PBEsol predicts that C<sub>3</sub>Si<sub>2</sub> (Imma) has a ΔH<sub>f</sub> of 0.5 eV per atom.